{"formula": "RbLaS2", "sg": "R-3m", "case": "at the lattice parameters of RbLaSe2", "xc": "M11", "computed direct band gap [eV]": 8.350}